DFT results

Task: estimate the r2SCAN-L result for Ca3CdO [Pm-3m].
Answer: density of states N(E) averaged over approximately EF ± 0.2 eV 0.555 states/eV per atom

Q: What does LDA give for IrNi [Pm-3m]?
A: The density of states N(E) averaged over approximately EF ± 0.2 eV is 1.146 states/eV per atom and the mean Fermi speed is 4.106 10⁵ m/s.

Q: What does OFR2 give for tetragonal ordered Al0.5In2.5Zr2 [P4/mmm]?
A: The density of states N(E) averaged over approximately EF ± 0.2 eV is 0.583 states/eV per atom.

Task: estimate the r2SCAN result for orthorhombic Mn2Fe3Pt2Pd [Pmm2] (remark: not the ground state; doubtful: it relaxed to a cell whose proportions differ from the given one's by over 8%).
Answer: density of states N(E) averaged over approximately EF ± 0.2 eV 0.446 states/eV per atom, near-EF spin polarization -42.80 % and maximum local spin moment 4.040 Bohr magnetons

Task: estimate the HSE06 result for V5Pd [C2/m] (-2.25% biaxial strain in the (001) plane, other dimensions held).
Answer: density of states N(E) averaged over approximately EF ± 0.2 eV 0.519 states/eV per atom, E_strained − E_unstrained 20.99 meV atom⁻¹ and avg. in-plane stress (+ = tension) -12.10 GPa

Q: What does r2SCAN give for tetragonal Co2AuSn [P4/mmm] (ε_biax = +2% in the (100) plane)?
A: The density of states N(E) averaged over approximately EF ± 0.2 eV is 0.600 states/eV per atom, the mean Fermi speed is 4.444 10⁵ m/s, the near-EF spin polarization is -46.21 % and the maximum local spin moment is 1.751 Bohr magnetons.

Task: estimate the PBEsol+SOC result for Ti2Br5Cl [Amm2] (on the lattice of Zr2Br5Cl).
Answer: density of states N(E) averaged over approximately EF ± 0.2 eV 1.107 states/eV per atom, maximum local spin moment 0.438 Bohr magnetons and magnitude of the largest atomic orbital magnetic moment 0.013 Bohr magnetons

Task: estimate the HSE06 result for orthorhombic Ni2AgSn [Ama2] (under an applied pressure of 4 GPa).
Answer: density of states N(E) averaged over approximately EF ± 0.2 eV 0.396 states/eV per atom

Q: What does r2SCAN give for Pt3HgIn2 [P4/mmm]?
A: The density of states N(E) averaged over approximately EF ± 0.2 eV is 0.408 states/eV per atom.

Task: estimate the r2SCAN+rVV10 result for PtSn4-type IrSn4.
Answer: density of states N(E) averaged over approximately EF ± 0.2 eV 0.358 states/eV per atom

Q: What does HSE06 give for tetragonal Mg2RuCu [P4/mmm] (ε_biax = +2% in the (110) plane)?
A: The density of states N(E) averaged over approximately EF ± 0.2 eV is 0.318 states/eV per atom, the mean Fermi speed is 5.823 10⁵ m/s, the E_strained − E_unstrained is 6.579 meV atom⁻¹ and the avg. in-plane stress (+ = tension) is 3.479 GPa.

Q: What does HSE12 give for tetragonal Mn2Co3Pt2Ni [I-4m2]?
A: The density of states N(E) averaged over approximately EF ± 0.2 eV is 0.296 states/eV per atom, the near-EF spin polarization is -42.08 % and the maximum local spin moment is 4.027 Bohr magnetons.

Q: What does PBEsol give for YbPd2Pt [P4/mmm] (+1.6% biaxial strain in the (001) plane)?
A: The density of states N(E) averaged over approximately EF ± 0.2 eV is 0.913 states/eV per atom, the mean Fermi speed is 3.472 10⁵ m/s, the E_strained − E_unstrained is 3.300 meV atom⁻¹ and the avg. in-plane stress (+ = tension) is 2.169 GPa.

Q: What does r2SCAN give for HfNiGa [P-62m] (-3% biaxial strain in the (0001) plane)?
A: The density of states N(E) averaged over approximately EF ± 0.2 eV is 0.439 states/eV per atom, the E_strained − E_unstrained is 11.21 meV atom⁻¹ and the avg. in-plane stress (+ = tension) is -2.185 GPa.

Q: What does GAM give for cubic ordered Cd0.125Zn0.875 [Fm-3m]?
A: The density of states N(E) averaged over approximately EF ± 0.2 eV is 0.343 states/eV per atom.

Task: estimate the r2SCAN result for orthorhombic In2Fe2SbTe3 [Imm2].
Answer: density of states N(E) averaged over approximately EF ± 0.2 eV 1.003 states/eV per atom, near-EF spin polarization -50.17 % and maximum local spin moment 3.139 Bohr magnetons

Task: estimate the OFR2 result for RuCoAg2Al6 [P3m1] (-3.6% biaxial strain in the (10-10) plane, other dimensions held).
Answer: density of states N(E) averaged over approximately EF ± 0.2 eV 0.337 states/eV per atom

Q: What does optB88-vdW give for hexagonal Hf4CdGaN2 [P-6m2]?
A: The density of states N(E) averaged over approximately EF ± 0.2 eV is 0.339 states/eV per atom.

Task: estimate the PBEsol+SOC result for FeSn2 [I4/mcm].
Answer: density of states N(E) averaged over approximately EF ± 0.2 eV 0.536 states/eV per atom, maximum local spin moment 1.575 Bohr magnetons and magnitude of the largest atomic orbital magnetic moment 0.040 Bohr magnetons
Experimentally, it has an ordered moment of 1.6 μB (tetragonal, for Fe, neutron diffraction).

Q: What does MS0 give for hexagonal Be2Hf [P6/mmm] (under uniaxial strain of +2.25% in the [11-20] direction, other dimensions fixed)?
A: The density of states N(E) averaged over approximately EF ± 0.2 eV is 0.524 states/eV per atom, the mean Fermi speed is 4.951 10⁵ m/s, the E_strained − E_unstrained is 5.248 meV atom⁻¹ and the uniaxial tensile stress (negative in compression) is 5.791 GPa.

Q: What does optB86b-vdW give for tetragonal LuCuP2 [P4/nmm]?
A: The density of states N(E) averaged over approximately EF ± 0.2 eV is 0.232 states/eV per atom.

Task: estimate the HSE06 result for Nb3Ni2 [P63/mmc] (+2.25% shear strain between [11-20] and [0001]).
Answer: density of states N(E) averaged over approximately EF ± 0.2 eV 0.735 states/eV per atom, E_strained − E_unstrained 1.951 meV atom⁻¹ and shear stress 1.728 GPa

Task: estimate the HSE06 result for tetragonal Mn2RuAuSb2 [P-4m2].
Answer: density of states N(E) averaged over approximately EF ± 0.2 eV 0.376 states/eV per atom, near-EF spin polarization 8.21 % and maximum local spin moment 4.234 Bohr magnetons

Task: estimate the rVV10 result for monoclinic WSnS4 [Cm].
Answer: density of states N(E) averaged over approximately EF ± 0.2 eV 0.342 states/eV per atom

Task: estimate the MS2 result for tetragonal TiNb9 [P4/mmm].
Answer: density of states N(E) averaged over approximately EF ± 0.2 eV 1.637 states/eV per atom

Q: What does r2SCAN give for tetragonal Sc5In4Sn [P4/mmm]?
A: The density of states N(E) averaged over approximately EF ± 0.2 eV is 0.973 states/eV per atom.

Q: What does r2SCAN give for rhombohedral La2ScTe [R-3m]?
A: The density of states N(E) averaged over approximately EF ± 0.2 eV is 0.917 states/eV per atom, the mean Fermi speed is 2.457 10⁵ m/s, the Voigt–Reuss–Hill shear modulus is 19.96 GPa, the Young's modulus (Voigt–Reuss–Hill average) is 51.10 GPa, the elastic stiffness c11 is 67.47 GPa and the elastic stiffness c12 is 18.27 GPa.

Task: estimate the PBEsol result for tetragonal RhCd3Cu4 [I4/mmm] (same cell size and shape as RhAu3Cu4).
Answer: density of states N(E) averaged over approximately EF ± 0.2 eV 0.399 states/eV per atom

Q: What does PBEsol give for HfWB2 [Amm2]?
A: The density of states N(E) averaged over approximately EF ± 0.2 eV is 0.174 states/eV per atom.

Q: What does HSE06 give for tetragonal FeNi2Ga [P4/mmm] (under an applied pressure of 7.5 GPa)?
A: The density of states N(E) averaged over approximately EF ± 0.2 eV is 0.224 states/eV per atom, the near-EF spin polarization is 10.75 % and the maximum local spin moment is 3.163 Bohr magnetons.

Q: What does LAK give for tetragonal Ti4FeRh [P4/mmm] (uniaxial [110] strain of -1.5%)?
A: The density of states N(E) averaged over approximately EF ± 0.2 eV is 0.700 states/eV per atom.

Q: What does LDA give for monoclinic WV2O6 [C2] (spin polarisation off)?
A: The density of states N(E) averaged over approximately EF ± 0.2 eV is 0.732 states/eV per atom.